Simulation summary

## gallium nitride, complex of Mn on the Ga site and S on the N site, charge +1, spin 2, about Cs symmetry, nucleus: Ga with 4 N at 1.93 to 1.96 Å, 2.95 Å from the atom with the most spin
HSE06 results
⁶⁹Ga quadrupolar coupling constant CQ: -7.33 MHz
nuclear quadrupole coupling asymmetry η: 0.83
Voronoi spin population of the atom: 0.006 electrons
s-projected spin magnetization within the atom's PAW sphere: 0.003 electrons
site-projected net spin of p character (PAW sphere): 0.002 electrons
d-orbital spin population in the atom's PAW sphere: 0.002 electrons